Simulation summary

crystal  case  theory  remark  result
Pca2₁ HfO2 with 25% Ti on the cation sites  no applied stress, Hf24Ti8O64 quasirandom supercell (one configuration), homogeneous reversal via polar-spacer layer interchange  PBEsol  not checked against measurements  ferroelectric switching energy barrier 21.1 meV per formula unit; relative energy of the reversed state (initial state = 0, dopants not redistributed) -8.8 meV per formula unit; half of the polarisation reversal 2P_s along the c-axis 47.5 μC cm⁻²
vacancy-compensated Zn-doped wurtzite GaN (Zn on 12.5% of cation sites, vacancies on 4.17% of N sites)  0 GPa, one Ga42Zn6N46 quasirandom supercell, spatially uniform +P to −P switching through P6_3/mmc  r2SCAN+rVV10  not checked against measurements  ferroelectric switching energy barrier 410.1 meV per formula unit; relative energy of the reversed state (initial state = 0, dopants not redistributed) 18.3 meV per formula unit
lutetium-doped wurtzite AlN (33.3% of cation sites)  (0001)-oriented film at +2% biaxial strain, single Al32Lu16N48 special quasirandom structure, lowest unconstrained polarization-switching path found for 48 formula units  r2SCAN+rVV10  not checked against measurements  ferroelectric switching energy barrier 47.7 meV per formula unit
polar orthorhombic (Pca21) ZrO2 with Gd on 6.25% of the cation sites, Ge on 3.12% of the cation sites and compensating vacancies on 1.56% of the O sites  stress-free, one quasi-random Zr29Gd2GeO63 cell, uniform polarization reversal with oxygen crossing the cation planes, through Pbcm  r2SCAN+rVV10  not checked against measurements  ferroelectric switching energy barrier 123.2 meV per formula unit; relative energy of the reversed state (initial state = 0, dopants not redistributed) 9.1 meV per formula unit; half of the polarisation reversal 2P_s along the c-axis 70.3 μC cm⁻²
magnesium-doped wurtzite ZnO (50% of cation sites)  0 GPa, one Zn24Mg24O48 quasirandom supercell, spatially uniform +P to −P switching through P6_3/mmc  HSE06 on r2SCAN+rVV10 geometries  not checked against measurements  ferroelectric switching energy barrier 45.4 meV per formula unit
oxygen-deficient, lanthanum-doped HfO2 in the polar Pca21 structure (compensating vacancies on 1.56% of O sites, dopants on 6.25% of cation sites and filling adjacent cation layers one by one along the c axis)  stress-free Hf30La2O63 supercell, uniform polarization switching with interchange of the polar and nonpolar layers  r2SCAN  not checked against measurements  ferroelectric switching energy barrier 57.0 meV per formula unit; relative energy of the reversed state (initial state = 0, dopants not redistributed) 11.8 meV per formula unit; half of the polarisation reversal 2P_s along the c-axis 47.3 μC cm⁻²
polar o-HfO2 with 6.25% of the cations replaced by Pb and 3.12% of the O sites left vacant as compensation  zero external stress, single Hf30Pb2O62 SQS cell, concerted ferroelectric switching by O migration across the cation layers via Pbcm  PBEsol  not checked against measurements  ferroelectric switching energy barrier 142.7 meV per formula unit; relative energy of the reversed state (initial state = 0, dopants not redistributed) 0.1 meV per formula unit; half of the polarisation reversal 2P_s along the c-axis 64.3 μC cm⁻²
polar o-ZrO2 with 6.25% of the cations replaced by Y and 1.56% of the O sites left vacant as compensation  (001) film, -1% biaxial strain, Zr30Y2O63 SQS cell, homogeneous polarization switching via the tetragonal phase  r2SCAN+rVV10  not checked against measurements  ferroelectric switching energy barrier 31.8 meV per formula unit; relative energy of the reversed state (initial state = 0, dopants not redistributed) 15.4 meV per formula unit; half of the polarisation reversal 2P_s along the c-axis 50.8 μC cm⁻²